Calculated properties

Task: estimate the r2SCAN+rVV10 result for Fr2 I6 K1 Sc1 [Fm-3m, cubic].
Answer: density-of-states mass of conduction electrons 6.8 m_0, conduction band effective density of states N<sub>c</sub> at room temperature 4.5e+20 per cm³, splitting between the lowest and second-lowest conduction bands 0.00 eV, valence-band hole effective mass 1.5 m_0, effective hole mass for density of states calculations 5.9 m_0 and effective density of states at the valence band edge at room temperature 3.6e+20 per cm³

Task: estimate the r2SCAN meta-GGA result for Sc<sub>4</sub>Ru<sub>2</sub>PdIn [R-3m, rhombohedral].
Answer: In 5s orbital occupancy per atom 1.2, In 5s-band center vs. E<sub>F</sub> (occupied states) -6.42 eV, In 5p orbital occupancy per atom 2.6 and In 5p-band center vs. E<sub>F</sub> (occupied states) -2.51 eV

Q: What does r2SCAN meta-GGA give for Zr4RuZn3 [P4/mmm]?
A: The Zr–Ru nearest-neighbor distance is 2.83 Å and the Zr–Zn nearest-neighbor distance is 2.87 Å.

Q: What does r2SCAN shifted to the HSE06 gap with spin–orbit coupling give for SrAgBiSe3 [P21/m]?
A: The principal refractive index at 589 nm (5° from a) is 3.79, the refractive index at 589 nm nearly normal to the ab plane is 3.95 and the refractive index along the b axis at 589 nm is 4.05.